Within GGA-PBEsol, In₂CuSn [P3m1, #156] is found to have a N(E) within ~0.2 eV of E_F of 0.481 states/eV per atom and a mean magnitude of the group velocity on the Fermi surface of 8.705 10⁵ m/s. NiSi [P2₁3, #198] (at the lattice parameters of IrSi) was studied in GGA-PBE, where its N(E) within ~0.2 eV of E_F equals 0.418 states/eV per atom. TlInSSe [P4/mmm, #123] was studied in GGA-PBE, where its N(E) within ~0.2 eV of E_F equals 0.504 states/eV per atom and its mean magnitude of the group velocity on the Fermi surface equals 7.144 10⁵ m/s. Nb₄CN₂ [I4/mmm, #139] (biaxially strained by -1.5% in the (001) plane) was studied in GGA-PBEsol, where its N(E) within ~0.2 eV of E_F equals 0.472 states/eV per atom. LuSnPBr [R3m, #160] was studied in rVV10, where its N(E) within ~0.2 eV of E_F equals 0.602 states/eV per atom and its mean magnitude of the group velocity on the Fermi surface equals 2.389 10⁵ m/s. Within vdW-DF, CoCu₃ [Cmme, #67] is found to have a N(E) within ~0.2 eV of E_F of 0.640 states/eV per atom, a spin polarization near the Fermi level of -51.39 % and a maximum site-projected spin moment of 1.724 μB. In₂NAs [P3m1, #156] was studied in GGA-PBEsol, where its N(E) within ~0.2 eV of E_F equals 0.197 states/eV per atom. Within GGA-PBEsol, HfZrC₂ [P4/mmm, #123] (uniaxial [001] strain of -3.6%) is found to have a N(E) within ~0.2 eV of E_F of 0.133 states/eV per atom, a strain energy E_s of 27.68 meV/atom and a uniaxial stress (+ tensile, − compressive) of -20.84 GPa. LiIn [Pm3̄m, #221] was studied in RPBE, where its N(E) within ~0.2 eV of E_F equals 0.291 states/eV per atom and its mean magnitude of the group velocity on the Fermi surface equals 12.39 10⁵ m/s. Within GGA-PBEsol, AlPAs₂ [P3̄m1, #164] (at the lattice parameters of AlBAs₂) is found to have a N(E) within ~0.2 eV of E_F of 0.396 states/eV per atom. Zr₂CSi [Pmmn, #59] was studied in GGA-PBE, where its N(E) within ~0.2 eV of E_F equals 0.277 states/eV per atom. PbTaO₃ [Pm3̄m, #221] (external pressure of 20 GPa) was studied in WC, where its N(E) within ~0.2 eV of E_F equals 0.393 states/eV per atom.